Simulation summary

* Pt4Ag2Se7S (P1), middle pair: PBEsol average DOS within approximately ±0.4 eV of the Fermi level 0.448 states/eV per atom, energy of the pair relative to the two isolated defects 0.001 eV
* PdPtGe (P4/nmm), neutral O interstitial, 24-atom cell: AM05 average DOS within approximately ±0.4 eV of the Fermi level 0.224 states/eV per atom
* Y3CuO (Cmcm), neutral Y-on-Cu antisite, 30-atom cell: r²SCAN+rVV10 average DOS within approximately ±0.4 eV of the Fermi level 0.745 states/eV per atom
* full-Heusler Pd₂MgSb, Bi_Sb, 1-in-8 replacement: r²SCAN+rVV10+SOC average DOS within approximately ±0.4 eV of the Fermi level 0.304 states/eV per atom